monoclinic InBiNa2Se4 (No. 10) by r²SCAN+rVV10 => heat of formation -0.92 eV/atom
monoclinic HfSc2Ca3As6 (No. 12) by r²SCAN+SOC (remark: doubtful: it includes the strain energy of another functional's geometry) => heat of formation -1.36 eV/atom
Pb2GeO4 (Pmc21) by DFT-PBEsol => heat of formation -1.10 eV/atom
monoclinic Sn2TiS2Se4 (No. 12), 2D sheet, 1-layer-thick film by PET-OMat-S (machine-learned potential) (remark: doubtful: it includes the strain energy of another functional's geometry) => heat of formation -0.56 eV/atom
orthorhombic SnHgCu2S2Se2 (No. 42) by DFT (r2SCAN) => heat of formation -0.36 eV/atom
hexagonal Al6Ni3CoW6 (No. 174) by DFT (r2SCAN) => heat of formation 0.08 eV/atom
orthorhombic Zr2HfN (No. 71) by MACE-MPA-0 (machine-learned potential) => heat of formation -0.93 eV/atom
monoclinic Li5SbO5 (No. 12) by DFT-PBEsol => heat of formation -1.97 eV/atom
Np4AsP3 (Im-3m) by AM05 (remark: doubtful: it includes the strain energy of another functional's geometry) => heat of formation -0.43 eV/atom
tetragonal antiperovskite Cr3NAs by DFT (LDA) (remark: doubtful: it includes the strain energy of another functional's geometry) => heat of formation -0.46 eV/atom
FrAgSnF6 (P312) by PET-MAD-S 1.6+D3(BJ) (machine-learned potential) => heat of formation -2.50 eV/atom
monoclinic Co3Ru2 (No. 12) by mBEEF (remark: doubtful: it includes the strain energy of another functional's geometry) => heat of formation 0.13 eV/atom